- aqueous cleavage of the Ge-Ge bond of Ge(OH)2-Ge on an edge of a ten-atom cage cut from germanium and capped with H, as on a (100) face (a cluster model of germanium) by HF2⁻, 3 further explicit waters, etchant at 1 mol/L, associative path: ωB97M-V/SMD//B3LYP-D4 (remark: this method missed its lab check; ωB97M-V's barriers for Ge and SiGe are far above those from measured etch rates) electronic part (gas phase) of the Gibbs activation barrier at 25 °C -32.9 kJ mol⁻¹, ΔΔG‡_solv (continuum model, 25 °C) 91.6 kJ mol⁻¹, ZPE contribution to ΔG‡ at 25 °C -3.2 kJ mol⁻¹, finite-temperature enthalpy correction to the Gibbs free energy barrier (without ZPVE) at 25 °C -1.6 kJ mol⁻¹, activation entropy term −TΔS‡ at 25 °C 61.3 kJ mol⁻¹
- H₃O⁺-mediated Mo–O bond hydrolysis in MoO₂(OH)–OMoO₂OH (MoO₃ cluster model) in aqueous solution, 2 further explicit waters, etchant at 1 mol/L, hydrolysis: ωB97M-V/SMD//B3LYP-D4 (remark: this method missed its lab check; the metal has fewer neighbors than in many solids, so may react far more easily than its film; the metal may hold too few waters; ωB97M-V's barriers on metals are below measured ones; forms with a further bridge, which can be much lower, were left out) electronic part (gas phase) of the Gibbs activation barrier at 25 °C -66.8 kJ mol⁻¹, ΔΔG‡_solv (continuum model, 25 °C) 52.8 kJ mol⁻¹, ZPE contribution to ΔG‡ at 25 °C 4.1 kJ mol⁻¹, finite-temperature enthalpy correction to the Gibbs free energy barrier (without ZPVE) at 25 °C -3.1 kJ mol⁻¹, activation entropy term −TΔS‡ at 25 °C 60.6 kJ mol⁻¹
- oxidation of the Ge–Ge bond in the Ge model cluster Ge(GeH₃)(OH)₂-GeH₃ by aqueous H₂SO₅, 3 further explicit waters, etchant at 1 mol/L, its parts already together, multistep oxidation: ωB97M-V/SMD//B3LYP-D4 (remark: this method missed its lab check; probably too high, as this functional overestimates saddles with a long O-O bond; ωB97M-V's barriers for Ge and SiGe are far above those from measured etch rates) electronic part (gas phase) of the Gibbs activation barrier at 25 °C 136.3 kJ mol⁻¹, ΔΔG‡_solv (continuum model, 25 °C) -24.5 kJ mol⁻¹, ZPE contribution to ΔG‡ at 25 °C -7.3 kJ mol⁻¹, finite-temperature enthalpy correction to the Gibbs free energy barrier (without ZPVE) at 25 °C 0.2 kJ mol⁻¹, activation entropy term −TΔS‡ at 25 °C -1.3 kJ mol⁻¹
- aqueous reaction Si(NHSiH₃)(OH)₂-NHSiH₃ + HF + HCl (Si–N cleavage, silicon nitride cluster model), 3 further explicit waters, etchant at 1 mol/L, its parts already together, associative path: ωB97M-V/SMD//B3LYP-D4 (remark: this method missed its lab check; ωB97M-V's Si-N barriers are far below those from measured etch rates) electronic part (gas phase) of the Gibbs activation barrier at 25 °C 45.3 kJ mol⁻¹, ΔΔG‡_solv (continuum model, 25 °C) -23.0 kJ mol⁻¹, ZPE contribution to ΔG‡ at 25 °C -2.6 kJ mol⁻¹, finite-temperature enthalpy correction to the Gibbs free energy barrier (without ZPVE) at 25 °C -2.0 kJ mol⁻¹, activation entropy term −TΔS‡ at 25 °C 5.2 kJ mol⁻¹
- aqueous Si–N bond cleavage in Si(OH)₃-NHSi(OH)₃ (Si3N4 cluster model) by H2O with the assistance of NH₃, 3 further explicit waters, etchant at 1 mol/L, associative path: ωB97M-V/SMD//B3LYP-D4 (remark: this method missed its lab check; ωB97M-V's Si-N barriers are far below those from measured etch rates) electronic part (gas phase) of the Gibbs activation barrier at 25 °C -31.3 kJ mol⁻¹, ΔΔG‡_solv (continuum model, 25 °C) 14.3 kJ mol⁻¹, ZPE contribution to ΔG‡ at 25 °C 12.9 kJ mol⁻¹, finite-temperature enthalpy correction to the Gibbs free energy barrier (without ZPVE) at 25 °C -6.6 kJ mol⁻¹, activation entropy term −TΔS‡ at 25 °C 70.7 kJ mol⁻¹
- W–O bond cleavage in WO₂(OH)-OWO₂OH (WO₃ cluster model) by HO₂⁻ in aqueous solution with the anion's O–O bond left intact, 3 further explicit waters, etchant at 1 mol/L, a path on which the metal first binds the new group: ωB97M-V/SMD//B3LYP-D4 (remark: this method missed its lab check; the metal has fewer neighbors than in many solids, so may react far more easily than its film; the metal may hold too few waters; ωB97M-V's barriers on metals are below measured ones; forms with a further bridge, which can be much lower, were left out) electronic part (gas phase) of the Gibbs activation barrier at 25 °C 5.1 kJ mol⁻¹, ΔΔG‡_solv (continuum model, 25 °C) 51.3 kJ mol⁻¹, ZPE contribution to ΔG‡ at 25 °C -9.0 kJ mol⁻¹, finite-temperature enthalpy correction to the Gibbs free energy barrier (without ZPVE) at 25 °C -1.2 kJ mol⁻¹, activation entropy term −TΔS‡ at 25 °C 0.8 kJ mol⁻¹
- cleavage of Si-O in Si(OH)₃-OB(OH)₂ (cluster model for borosilicate glass) by HF₂⁻/NH₄⁺ in aqueous media, 3 further explicit waters, etchant at 1 mol/L, its parts already together, associative path: ωB97M-V/SMD//B3LYP-D4 (remark: this method missed its lab check) electronic part (gas phase) of the Gibbs activation barrier at 25 °C -69.3 kJ mol⁻¹, ΔΔG‡_solv (continuum model, 25 °C) 34.2 kJ mol⁻¹, ZPE contribution to ΔG‡ at 25 °C 12.3 kJ mol⁻¹, finite-temperature enthalpy correction to the Gibbs free energy barrier (without ZPVE) at 25 °C -5.8 kJ mol⁻¹, activation entropy term −TΔS‡ at 25 °C 66.4 kJ mol⁻¹
- the aqueous cleavage of the Si-Ge bond of Si(GeH3)3-GeH3 (a cluster model of SiGe) by OH⁻ with N(CH3)4⁺, 3 further explicit waters, etchant at 1 mol/L, its parts already together, associative path: ωB97M-V/SMD//B3LYP-D4 (remark: this method missed its lab check; ωB97M-V's barriers for Ge and SiGe are far above those from measured etch rates) electronic part (gas phase) of the Gibbs activation barrier at 25 °C -43.6 kJ mol⁻¹, ΔΔG‡_solv (continuum model, 25 °C) 20.6 kJ mol⁻¹, ZPE contribution to ΔG‡ at 25 °C 8.9 kJ mol⁻¹, finite-temperature enthalpy correction to the Gibbs free energy barrier (without ZPVE) at 25 °C -1.3 kJ mol⁻¹, activation entropy term −TΔS‡ at 25 °C 59.6 kJ mol⁻¹
- Si–O scission in Si(OH)F₂-OH(aq) by F⁻(aq), 3 further explicit waters, etchant at 1 mol/L, associative path: ωB97M-V/SMD//B3LYP-D4 (remark: this method missed its lab check) electronic part (gas phase) of the Gibbs activation barrier at 25 °C 79.7 kJ mol⁻¹, ΔΔG‡_solv (continuum model, 25 °C) 2.3 kJ mol⁻¹, ZPE contribution to ΔG‡ at 25 °C -5.0 kJ mol⁻¹, finite-temperature enthalpy correction to the Gibbs free energy barrier (without ZPVE) at 25 °C -3.4 kJ mol⁻¹, activation entropy term −TΔS‡ at 25 °C 7.7 kJ mol⁻¹
- Si–H bond scission by HF(aq) in the SiH(SiH₃)(OH)–H cluster model of Si, 3 further explicit waters, etchant at 1 mol/L, associative path: ωB97M-V/SMD//B3LYP-D4 (remark: this method missed its lab check) electronic part (gas phase) of the Gibbs activation barrier at 25 °C 26.1 kJ mol⁻¹, ΔΔG‡_solv (continuum model, 25 °C) -5.2 kJ mol⁻¹, ZPE contribution to ΔG‡ at 25 °C -2.5 kJ mol⁻¹, finite-temperature enthalpy correction to the Gibbs free energy barrier (without ZPVE) at 25 °C 0.7 kJ mol⁻¹, activation entropy term −TΔS‡ at 25 °C 45.1 kJ mol⁻¹
- Si-Si scission by HF(aq) (Si model cluster: Si(SiH₃)(OH)₂-SiH₃), no further explicit waters, etchant at 1 mol/L, direct path with no adduct: ωB97M-V/SMD//B3LYP-D4 (remark: this method missed its lab check) electronic part (gas phase) of the Gibbs activation barrier at 25 °C 116.0 kJ mol⁻¹, ΔΔG‡_solv (continuum model, 25 °C) 7.0 kJ mol⁻¹, ZPE contribution to ΔG‡ at 25 °C -1.8 kJ mol⁻¹, finite-temperature enthalpy correction to the Gibbs free energy barrier (without ZPVE) at 25 °C -2.8 kJ mol⁻¹, activation entropy term −TΔS‡ at 25 °C 34.2 kJ mol⁻¹
- aqueous cleavage of the Si-O bond of Si(OH)2-O in the ring Si(OH)2O(SiH2O)4 (a cluster model of SiO2) by F⁻ with NH4⁺, 3 further explicit waters, etchant at 1 mol/L, its parts already together, associative path: ωB97M-V/SMD//B3LYP-D4 (remark: this method missed its lab check) electronic part (gas phase) of the Gibbs activation barrier at 25 °C -58.9 kJ mol⁻¹, ΔΔG‡_solv (continuum model, 25 °C) 37.9 kJ mol⁻¹, ZPE contribution to ΔG‡ at 25 °C 13.5 kJ mol⁻¹, finite-temperature enthalpy correction to the Gibbs free energy barrier (without ZPVE) at 25 °C -3.1 kJ mol⁻¹, activation entropy term −TΔS‡ at 25 °C 65.2 kJ mol⁻¹
- wet-chemical step in which aqueous HF₂⁻ breaks the Si-Br bond on post-halogen-etch silicon (modeled as the cluster Si(SiH₃)₃-Br), 6 further explicit waters, etchant at 1 mol/L, associative path: ωB97M-V/SMD//B3LYP-D4 (remark: this method missed its lab check) electronic part (gas phase) of the Gibbs activation barrier at 25 °C -77.2 kJ mol⁻¹, ΔΔG‡_solv (continuum model, 25 °C) 39.3 kJ mol⁻¹, ZPE contribution to ΔG‡ at 25 °C 7.4 kJ mol⁻¹, finite-temperature enthalpy correction to the Gibbs free energy barrier (without ZPVE) at 25 °C 3.3 kJ mol⁻¹, activation entropy term −TΔS‡ at 25 °C 48.2 kJ mol⁻¹
- Ge–Si bond oxidation in GeH₂(SiH₃)-SiH₃ (SiGe cluster model) by aqueous H₂O₂, 1 further explicit water, etchant at 1 mol/L, multistep oxidation: ωB97M-V/SMD//B3LYP-D4 (remark: this method missed its lab check; ωB97M-V's barriers for Ge and SiGe are far above those from measured etch rates) electronic part (gas phase) of the Gibbs activation barrier at 25 °C 130.7 kJ mol⁻¹, ΔΔG‡_solv (continuum model, 25 °C) -41.8 kJ mol⁻¹, ZPE contribution to ΔG‡ at 25 °C 4.2 kJ mol⁻¹, finite-temperature enthalpy correction to the Gibbs free energy barrier (without ZPVE) at 25 °C -1.7 kJ mol⁻¹, activation entropy term −TΔS‡ at 25 °C 48.9 kJ mol⁻¹
- Si-Si bond scission of SiH₃-SiH₃ by water in aqueous solution (silicon cluster model), 6 further explicit waters, in pure water, associative path: ωB97M-V/SMD//B3LYP-D4 (remark: this method missed its lab check) electronic part (gas phase) of the Gibbs activation barrier at 25 °C 118.8 kJ mol⁻¹, ΔΔG‡_solv (continuum model, 25 °C) -46.1 kJ mol⁻¹, ZPE contribution to ΔG‡ at 25 °C 3.5 kJ mol⁻¹, finite-temperature enthalpy correction to the Gibbs free energy barrier (without ZPVE) at 25 °C -2.6 kJ mol⁻¹, activation entropy term −TΔS‡ at 25 °C 46.4 kJ mol⁻¹
- attack of the HO₂⁻ anion on the Si-N bond of the silicon nitride model cluster Si(OH)F₂-NHSiH₃ in aqueous solution, cleaving it with the O-O bond of the anion preserved, 3 further explicit waters, etchant at 1 mol/L, associative path: ωB97M-V/SMD//B3LYP-D4 (remark: this method missed its lab check; a deeper minimum may come first, from which it would be higher; ωB97M-V's Si-N barriers are far below those from measured etch rates) electronic part (gas phase) of the Gibbs activation barrier at 25 °C 109.7 kJ mol⁻¹, ΔΔG‡_solv (continuum model, 25 °C) -40.8 kJ mol⁻¹, ZPE contribution to ΔG‡ at 25 °C -16.4 kJ mol⁻¹, finite-temperature enthalpy correction to the Gibbs free energy barrier (without ZPVE) at 25 °C 0.9 kJ mol⁻¹, activation entropy term −TΔS‡ at 25 °C -7.4 kJ mol⁻¹
- HF attack, with H₃O⁺, on the Si-Si bond of SiF₂-Si in water, at an edge site of a ten-atom Si cluster capped with H that models a Si(100) surface, 3 further explicit waters, etchant at 1 mol/L, its parts already together, associative path: ωB97M-V/SMD//B3LYP-D4 (remark: this method missed its lab check; B3LYP-D4 and ωB97M-V disagree, so the saddle may be misplaced) electronic part (gas phase) of the Gibbs activation barrier at 25 °C 100.6 kJ mol⁻¹, ΔΔG‡_solv (continuum model, 25 °C) -63.7 kJ mol⁻¹, ZPE contribution to ΔG‡ at 25 °C 1.2 kJ mol⁻¹, finite-temperature enthalpy correction to the Gibbs free energy barrier (without ZPVE) at 25 °C 1.0 kJ mol⁻¹, activation entropy term −TΔS‡ at 25 °C 54.0 kJ mol⁻¹
- cleavage of the Ge-O bond in GeF₃-OSi(OH)₃ (a model cluster for Ge silicate) by aqueous HCl, 3 further explicit waters, etchant at 1 mol/L, its parts already together, associative path: ωB97M-V/SMD//B3LYP-D4 (remark: this method missed its lab check) electronic part (gas phase) of the Gibbs activation barrier at 25 °C 13.8 kJ mol⁻¹, ΔΔG‡_solv (continuum model, 25 °C) 8.2 kJ mol⁻¹, ZPE contribution to ΔG‡ at 25 °C 2.7 kJ mol⁻¹, finite-temperature enthalpy correction to the Gibbs free energy barrier (without ZPVE) at 25 °C -3.1 kJ mol⁻¹, activation entropy term −TΔS‡ at 25 °C 7.0 kJ mol⁻¹
- the aqueous cleavage of the Ge-H bond of GeH3-H by acid hydrolysis with H3O⁺, 3 further explicit waters, etchant at 1 mol/L, direct path with no adduct: ωB97M-V/SMD//B3LYP-D4 (remark: this method missed its lab check; ωB97M-V's barriers for Ge and SiGe are far above those from measured etch rates) electronic part (gas phase) of the Gibbs activation barrier at 25 °C 84.8 kJ mol⁻¹, ΔΔG‡_solv (continuum model, 25 °C) 11.8 kJ mol⁻¹, ZPE contribution to ΔG‡ at 25 °C 3.9 kJ mol⁻¹, finite-temperature enthalpy correction to the Gibbs free energy barrier (without ZPVE) at 25 °C -2.8 kJ mol⁻¹, activation entropy term −TΔS‡ at 25 °C 46.6 kJ mol⁻¹
- aqueous cleavage of the Si-O bond of Si(C(CH3)3)(CH3)2-OSiH3 (a cluster model of a silylated oxide or low-k film) by water (helped by H3PO4), 3 further explicit waters, etchant at 1 mol/L, direct path with no adduct: ωB97M-V/SMD//B3LYP-D4 (remark: this method missed its lab check) electronic part (gas phase) of the Gibbs activation barrier at 25 °C 72.3 kJ mol⁻¹, ΔΔG‡_solv (continuum model, 25 °C) -19.9 kJ mol⁻¹, ZPE contribution to ΔG‡ at 25 °C 10.3 kJ mol⁻¹, finite-temperature enthalpy correction to the Gibbs free energy barrier (without ZPVE) at 25 °C -0.6 kJ mol⁻¹, activation entropy term −TΔS‡ at 25 °C 57.1 kJ mol⁻¹
- aqueous cleavage of the Si-N bond of SiCl(OH)2-NHSiH3 (a cluster model of nitride with leftover Cl) by HO2⁻ (keeping its O-O bond), 3 further explicit waters, etchant at 1 mol/L, associative path: ωB97M-V/SMD//B3LYP-D4 (remark: this method missed its lab check; ωB97M-V's Si-N barriers are far below those from measured etch rates) electronic part (gas phase) of the Gibbs activation barrier at 25 °C 94.8 kJ mol⁻¹, ΔΔG‡_solv (continuum model, 25 °C) -24.9 kJ mol⁻¹, ZPE contribution to ΔG‡ at 25 °C -10.2 kJ mol⁻¹, finite-temperature enthalpy correction to the Gibbs free energy barrier (without ZPVE) at 25 °C -4.5 kJ mol⁻¹, activation entropy term −TΔS‡ at 25 °C 9.3 kJ mol⁻¹
- aqueous Si–N bond breaking in Si(NH₂)₃–N(SiH₃)₂ (model cluster for silicon nitride) by H₂O₂ without breaking H₂O₂'s O–O bond, 3 further explicit waters, etchant at 1 mol/L, associative path: ωB97M-V/SMD//B3LYP-D4 (remark: this method missed its lab check; probably overstates the barrier, as another protonated group would leave first; rough, as its top isn't a saddle; ωB97M-V's Si-N barriers are far below those from measured etch rates) electronic part (gas phase) of the Gibbs activation barrier at 25 °C 72.9 kJ mol⁻¹, ΔΔG‡_solv (continuum model, 25 °C) 15.4 kJ mol⁻¹, ZPE contribution to ΔG‡ at 25 °C -7.8 kJ mol⁻¹, finite-temperature enthalpy correction to the Gibbs free energy barrier (without ZPVE) at 25 °C 0.4 kJ mol⁻¹, activation entropy term −TΔS‡ at 25 °C -1.9 kJ mol⁻¹
- H₃O⁺-mediated Ge–Si bond hydrolysis in GeH(OH)₂–SiH₃ (SiGe cluster model) in aqueous solution, 3 further explicit waters, etchant at 1 mol/L, dissociative path: ωB97M-V/SMD//B3LYP-D4 (remark: this method missed its lab check; probably too high, as the hydronium must stay beside the bond; ωB97M-V's barriers for Ge and SiGe are far above those from measured etch rates) electronic part (gas phase) of the Gibbs activation barrier at 25 °C 97.0 kJ mol⁻¹, ΔΔG‡_solv (continuum model, 25 °C) 55.0 kJ mol⁻¹, ZPE contribution to ΔG‡ at 25 °C 2.1 kJ mol⁻¹, finite-temperature enthalpy correction to the Gibbs free energy barrier (without ZPVE) at 25 °C -4.3 kJ mol⁻¹, activation entropy term −TΔS‡ at 25 °C 61.3 kJ mol⁻¹
- SiGe etching by aqueous OH⁻ plus N(CH₃)₄⁺ (cluster SiH(OH)₂-GeH₃, Si-Ge bond broken), 3 further explicit waters, etchant at 1 mol/L, its parts already together, associative path: ωB97M-V/SMD//B3LYP-D4 (remark: this method missed its lab check; ωB97M-V's barriers for Ge and SiGe are far above those from measured etch rates) electronic part (gas phase) of the Gibbs activation barrier at 25 °C 28.6 kJ mol⁻¹, ΔΔG‡_solv (continuum model, 25 °C) 26.5 kJ mol⁻¹, ZPE contribution to ΔG‡ at 25 °C -8.5 kJ mol⁻¹, finite-temperature enthalpy correction to the Gibbs free energy barrier (without ZPVE) at 25 °C -1.3 kJ mol⁻¹, activation entropy term −TΔS‡ at 25 °C -0.5 kJ mol⁻¹